Within DFT-HSE06, orthorhombic ordered ZnS₀.₆Se₀.₂Te₀.₂ (Imm2) is found to have a computed band gap of 2.12 eV.
tetragonal TiTaNb₅N₇ (I4mm) (sheared by +2.4% between the [001] and [100] axes) was studied in DFT-PBE, where its computed band gap equals 0.00 eV.
In4TeSeS2 (P3m1) was studied in DFT (LDA) (remark: doubtful: the gap is so narrow that the bands may be crossed or inverted), where its computed band gap equals 0.11 eV.
Within r²SCANh, tetragonal ordered SrZr₀.₅Ti₀.₅O₃ (I4/m) (under an applied pressure of 8 GPa) is found to have a computed band gap of 4.06 eV.
hexagonal ZrReS₂Te₂ (P-6m2) (under an applied pressure of 0.5 GPa) was studied in DFT (LDA), where its computed band gap equals 0.00 eV.
Within DFT-HSE06, cubic strontium zirconium oxide (SrZrO₃) (Pm-3m) (lattice parameters set to SrTiO₃ values) is found to have a computed band gap of 5.27 eV.
Within DFT (LDA), orthorhombic TiTaSiGe (Pmmm) (-1% uniaxial strain parallel to [100]) is found to have a computed band gap of 0.00 eV.
Within DFT-PBE, CaMn2As2 (P-3m1) (+2% biaxial strain in the (0001) plane) is found to have a computed band gap of 0.00 eV.